First-principles data

amorphous phase of In-Ga-Zn-O with 10:1:1 cation stoichiometry, O atom (bonded to 3 In; 2.98 Å from the defect) at an O vacancy holding two H (charge +2; as one H on metal and a hydroxyl; the missing O was bonded to 3 In and 1 Ga; nearest metals Ga at 1.8 Å, In at 2.2 Å, In at 2.5 Å, In at 2.8 Å and In at 3.6 Å)
functional: HSE06 on r²SCAN geometries
remark: such values missed their lab check; a learned potential made the glass; includes a lasting rearrangement of the glass
¹⁷O NMR quadrupolar coupling parameter C_Q: 4.05 MHz

amorphous Ga-Zn-O with Ga:Zn = 2:1, O atom (bonded to 2 Ga and 1 Zn; 3.59 Å from the defect) at an O vacancy (charge 0; the missing O was bonded to 2 Ga and 1 Zn; nearest metals Ga at 1.6 Å, Zn at 1.8 Å, Ga at 2.3 Å, Ga at 2.5 Å and Zn at 3.4 Å)
functional: HSE06 on r²SCAN geometries
remark: such values missed their lab check; a learned potential made the glass
¹⁷O NMR quadrupolar coupling parameter C_Q: 5.68 MHz

amorphous phase of In-Ga-Zn-O with 2:3:1 cation stoichiometry, O atom (bonded to 2 Ga and 2 Zn; to 2 Ga and 1 Zn without the defect; 2.26 Å from the defect) at an O vacancy with one H 3.0 Å away (charge -1; as H on metal; the missing O was bonded to 2 Ga and 1 Zn; the metals nearest to the vacant site are Zn at 1.8 Å, In at 2.0 Å, In at 2.5 Å, Ga at 3.3 Å and Ga at 3.5 Å)
functional: HSE06 on r²SCAN geometries
remark: such values missed their lab check; a learned potential made the glass; metals trap two of the electrons, and in HSE06 such forms are almost never as stable as charge +1; includes a lasting rearrangement of the glass
¹⁷O NMR quadrupolar coupling parameter C_Q: -1.32 MHz

amorphous In-Zn-O with In:Zn = 2:1, O atom (bonded to 3 In and 1 Zn at 2.02 to 2.19 Å), defect-free, quenched sample 6
functional: r²SCAN with semicore states
remark: such values missed their lab check; a learned potential made the glass; the sign means little, as η is near 1
¹⁷O NMR quadrupolar coupling parameter C_Q: -1.68 MHz

amorphous phase of In-Ga-Zn-O with 3:1:1 cation stoichiometry, O atom (bonded to 3 In and 2 Zn; to 3 In and 1 Zn without the defect; 2.79 Å from the defect) at an O vacancy holding two H (charge 0; as two H on metals; the missing O was bonded to 3 In and 1 Zn; nearest metals In at 2.1 Å, In at 2.1 Å, Zn at 2.3 Å, In at 2.5 Å and Zn at 2.9 Å)
functional: HSE06 on r²SCAN geometries
remark: such values missed their lab check; a learned potential made the glass
¹⁷O NMR quadrupolar coupling parameter C_Q: -1.35 MHz

amorphous In-Zn oxide (In:Zn = 1:5), O atom (bonded to 4 Zn; 3.06 Å from the defect) (the lower in coupling of 2 such) at an O vacancy holding one H (charge -1; as H on metal; the missing O was bonded to 2 In and 2 Zn; nearest metals Zn at 1.8 Å, Zn at 2.0 Å, In at 2.3 Å, In at 2.7 Å and Zn at 3.4 Å)
functional: r²SCAN
remark: such values missed their lab check; a learned potential made the glass; it may ionize in a larger cell; metals trap two of the electrons, and in HSE06 such forms are almost never as stable as charge +1
¹⁷O NMR quadrupolar coupling parameter C_Q: -2.11 MHz
EFG asymmetry parameter η: 0.69

amorphous In-Zn-O with In:Zn = 1:1, O atom (bonded to 1 In and 2 Zn at 1.92 to 2.07 Å), defect-free, quenched sample 7
functional: LAK on r²SCAN geometries
remark: such values missed their lab check; a learned potential made the glass
¹⁷O NMR quadrupolar coupling parameter C_Q: 4.11 MHz

amorphous phase of In-Ga-Zn-O with 1:3:2 cation stoichiometry, O atom (bonded to 2 Ga and 2 Zn at 1.88 to 2.03 Å), defect-free, quenched sample 6
functional: LAK on r²SCAN geometries
remark: such values missed their lab check; a learned potential made the glass; the sign means little, as η is near 1
¹⁷O NMR quadrupolar coupling parameter C_Q: 1.83 MHz

In2O3 with an amorphous structure, O atom (bonded to 4 In; 3.36 Å from the defect) at an O vacancy (charge +2; the missing O was bonded to 4 In; nearest metals In at 2.4 Å, In at 2.4 Å, In at 2.4 Å, In at 2.5 Å and In at 3.1 Å)
functional: LAK on r²SCAN geometries
remark: such values missed their lab check; a learned potential made the glass
¹⁷O NMR quadrupolar coupling parameter C_Q: 2.21 MHz

amorphous In-Ga-Zn oxide (In:Ga:Zn = 1:4:1), O atom (bonded to 3 Ga at 1.83 to 1.97 Å) (the lower in coupling of 2 such), defect-free, quenched sample 7
functional: r²SCAN with semicore states
remark: such values missed their lab check; a learned potential made the glass
¹⁷O NMR quadrupolar coupling parameter C_Q: 3.76 MHz

amorphous In-Ga-O with In:Ga = 2:1, O atom (bonded to 3 In; 2.87 Å from the defect) at an O vacancy with one H 2.8 Å away (charge -1; as H on metal; the missing O was bonded to 2 In and 2 Ga; the metals nearest to the vacant site are In at 1.8 Å, Ga at 1.9 Å, In at 2.2 Å, Ga at 2.5 Å and Ga at 3.6 Å)
functional: HSE06 on r²SCAN geometries
remark: such values missed their lab check; a learned potential made the glass; metals trap two of the electrons, and in HSE06 such forms are almost never as stable as charge +1; includes a lasting rearrangement of the glass
¹⁷O NMR quadrupolar coupling parameter C_Q: 5.10 MHz

amorphous In-Zn-O with In:Zn = 5:1, O atom (bonded to 2 In and 2 Zn; 3.44 Å from the defect) at an O vacancy holding one H (charge +1; as H on metal; the missing O was bonded to 2 In and 1 Zn; nearest metals Zn at 1.9 Å, In at 2.2 Å, In at 2.5 Å, Zn at 3.2 Å and In at 3.2 Å)
functional: HSE06 on r²SCAN geometries
remark: such values missed their lab check; a learned potential made the glass
¹⁷O NMR quadrupolar coupling parameter C_Q: 3.48 MHz

Ga2O3 with an amorphous structure, O atom (bonded to 3 Ga; 3.84 Å from the defect) at an O vacancy (charge 0; the missing O was bonded to 3 Ga; nearest metals Ga at 1.5 Å, Ga at 1.6 Å, Ga at 2.1 Å, Ga at 3.2 Å and Ga at 3.4 Å)
functional: HSE06 on r²SCAN geometries
remark: such values missed their lab check; a learned potential made the glass
¹⁷O NMR quadrupolar coupling parameter C_Q: 6.96 MHz

amorphous phase of In-Ga-Zn-O with 1:2:1 cation stoichiometry, O atom (bonded to 1 In, 1 Ga and 2 Zn; to 1 In, 1 Ga and 1 Zn without the defect; 3.91 Å from the defect) at an O vacancy holding two H (charge 0; as two H on metals; the missing O was bonded to 2 Ga and 1 Zn; nearest metals Ga at 1.7 Å, Zn at 2.6 Å, Ga at 2.6 Å, Ga at 3.1 Å and Ga at 3.1 Å)
functional: HSE06 on r²SCAN geometries
remark: such values missed their lab check; a learned potential made the glass; includes a lasting rearrangement of the glass
¹⁷O NMR quadrupolar coupling parameter C_Q: 4.57 MHz

amorphous In-Ga oxide (In:Ga = 3:1), O atom (bonded to 4 In; 3.87 Å from the defect) at interstitial H (charge -1; as H on metal; nearest metals In at 2.0 Å, In at 2.1 Å, In at 2.1 Å, In at 2.4 Å and In at 4.0 Å)
functional: LAK on r²SCAN geometries
remark: such values missed their lab check; a learned potential made the glass; usually not the lowest form at this charge
¹⁷O NMR quadrupolar coupling parameter C_Q: 1.48 MHz

amorphous Ga-Zn-O with Ga:Zn = 1:1, O atom (bonded to 1 Ga and 2 Zn; 3.14 Å from the defect) at an O vacancy holding two H (charge +2; as one H on metal and a hydroxyl; the missing O was bonded to 1 Ga and 2 Zn; nearest metals Ga at 1.7 Å, Zn at 2.1 Å, Zn at 2.1 Å, Zn at 2.9 Å and Zn at 3.8 Å)
functional: r²SCAN
remark: such values missed their lab check; a learned potential made the glass
¹⁷O NMR quadrupolar coupling parameter C_Q: 3.71 MHz
EFG asymmetry parameter η: 0.48

amorphous Ga-Zn oxide (Ga:Zn = 5:1), O atom (bonded to 2 Ga and 1 Zn; 2.67 Å from the defect) at an O vacancy with one H 2.2 Å away (charge -1; as H on metal; the missing O was bonded to 2 Ga and 1 Zn; the metals nearest to the vacant site are Ga at 1.4 Å, Ga at 1.6 Å, Zn at 2.4 Å, Ga at 2.7 Å and Zn at 3.1 Å)
functional: r²SCAN
remark: such values missed their lab check; a learned potential made the glass; metals trap two of the electrons
¹⁷O NMR quadrupolar coupling parameter C_Q: 5.68 MHz
EFG asymmetry parameter η: 0.24

amorphous Ga-Zn oxide (Ga:Zn = 1:5), O atom (bonded to 4 Zn at 1.96 to 2.03 Å), defect-free, quenched sample 4
functional: LAK on r²SCAN geometries
remark: such values missed their lab check; a learned potential made the glass
¹⁷O NMR quadrupolar coupling parameter C_Q: 3.17 MHz

amorphous phase of In-Ga-Zn-O with 3:2:1 cation stoichiometry, O atom (bonded to 4 In and 1 Zn at 2.20 to 2.40 Å), defect-free, quenched sample 3
functional: r²SCAN with semicore states
remark: such values missed their lab check; a learned potential made the glass
¹⁷O NMR quadrupolar coupling parameter C_Q: -1.72 MHz

amorphous In-Ga-O with In:Ga = 1:5, O atom (bonded to 3 Ga; 2.26 Å from the defect) at an O vacancy with one H 4.1 Å away (charge +1; as H on metal; the missing O was bonded to 3 Ga; the metals nearest to the vacant site are Ga at 2.2 Å, Ga at 2.6 Å, Ga at 2.9 Å, Ga at 3.1 Å and Ga at 3.1 Å)
functional: LAK on r²SCAN geometries
remark: such values missed their lab check; a learned potential made the glass; the sign means little, as η is near 1
¹⁷O NMR quadrupolar coupling parameter C_Q: 4.21 MHz

amorphous phase of In-Ga-Zn-O with 4:2:3 cation stoichiometry, O atom (bonded to 3 In and 1 Zn; 3.73 Å from the defect) at an O vacancy with one H 3.5 Å away (charge -1; as H on metal; the missing O was bonded to 3 In and 1 Zn; the metals nearest to the vacant site are In at 1.9 Å, In at 2.2 Å, In at 2.2 Å, In at 2.4 Å and Zn at 2.9 Å)
functional: HSE06 on r²SCAN geometries
remark: such values missed their lab check; a learned potential made the glass; it may ionize in a larger cell; metals trap two of the electrons, and in HSE06 such forms are almost never as stable as charge +1
¹⁷O NMR quadrupolar coupling parameter C_Q: -1.85 MHz

amorphous Ga-Zn-O with Ga:Zn = 1:2, O atom (bonded to 1 Ga and 3 Zn; 3.42 Å from the defect) at an O vacancy holding two H (charge +2; as one H on metal and a hydroxyl; the missing O was bonded to 1 Ga and 3 Zn; nearest metals Zn at 1.7 Å, Zn at 2.0 Å, Zn at 2.9 Å, Ga at 3.0 Å and Zn at 3.1 Å)
functional: LAK on r²SCAN geometries
remark: such values missed their lab check; a learned potential made the glass; includes a lasting rearrangement of the glass
¹⁷O NMR quadrupolar coupling parameter C_Q: -1.90 MHz

low-density amorphous structure of InGaZnO4 at 5.24 grams per cubic centimetre, O atom (bonded to 2 Ga and 1 Zn; 2.91 Å from the defect) at an O vacancy with one H 2.5 Å away (charge -1; as H on metal; the missing O was bonded to 2 In and 2 Zn; the metals nearest to the vacant site are In at 1.7 Å, Zn at 1.8 Å, In at 2.1 Å, Zn at 2.3 Å and Ga at 3.4 Å)
functional: LAK on r²SCAN geometries
remark: such values missed their lab check; a learned potential made the glass; it may ionize in a larger cell; metals trap two of the electrons, and in HSE06 such forms are almost never as stable as charge +1; the sign means little, as η is near 1
¹⁷O NMR quadrupolar coupling parameter C_Q: 4.45 MHz

amorphous In-Ga-Zn oxide (In:Ga:Zn = 5:1:6), O atom (bonded to 3 In and 1 Zn; 2.82 Å from the defect) at an O vacancy holding two H (charge 0; as two H on metals; the missing O was bonded to 4 Zn; nearest metals Zn at 1.9 Å, Zn at 1.9 Å, Zn at 1.9 Å, Zn at 2.2 Å and Ga at 3.5 Å)
functional: HSE06 on r²SCAN geometries
remark: such values missed their lab check; a learned potential made the glass
¹⁷O NMR quadrupolar coupling parameter C_Q: -1.96 MHz